Simulation summary

GGA-PBEsol gives tetragonal Al4InRh5 in P4/mmm an atomic volume of 13.8 Å^3/atom. r2SCAN+D3(BJ) gives triclinic C10H8Cl2CuI2N2 in P-1 ([100] axis strained uniaxially by +1%) a calculated bandgap of 1.22 eV. SevenNet-l3i5 (machine-learned potential) gives hexagonal SrHOCl in P63mc an E_form of -2.15 eV per atom. SevenNet-0+D3(BJ) (machine-learned potential) gives monoclinic dicesium uranyl tetrachloride in C2/m (+2.25% biaxial strain parallel to (001), zero out-of-plane strain) an elastic strain energy of 2.718 meV per atom and a ⟨σ∥⟩ (tension positive) of 0.614 GPa. GGA-PBEsol predicts that GdCoPbSi2 in Fmm2 has a magnetization M of 1.37 Bohr magnetons per atom. HSE gives orthorhombic Ga5AlCu2Gd2 in Amm2 a calculated bandgap of 0.00 eV. SCAN+rVV10 gives orthorhombic FeSr2BaO5 in Immm (magnetic moments reversed on every other (110) plane) (remark: doubtful: it includes the strain energy of another functional's geometry) a ΔE relative to the FM-initialized calculation of -55.91 meV per Fe atom. OFR2 gives tetragonal NiLaO2 in P4/mmm (pressurized to 10 GPa) a density of states N(E) averaged over approximately EF ± 0.2 eV of 0.259 states/eV per atom, a mean Fermi velocity ⟨vF⟩ of 4.407 10⁵ m/s, a spin polarization around the Fermi energy of -14.52 % and a largest atomic spin magnetic moment of 0.619 μ_B. MS1 gives orthorhombic Hg3CdTe4 in Amm2 an E_form of -0.29 eV per atom. r²SCAN gives TaMoPt8 in Cmmm an atomic volume of 15.4 Å^3/atom. LDA gives triclinic Sn3Mg4GeAs8 in P1 ([001] axis strained uniaxially by +2%) a hole conductivity effective mass (directional harmonic mean) of 0.137 mₑ. HSE gives trigonal Ag2Mg2Sr3Sb4 in P-3m1 (lattice fixed to that of Sr3Mg2Ag2As4) a calculated bandgap of 0.32 eV.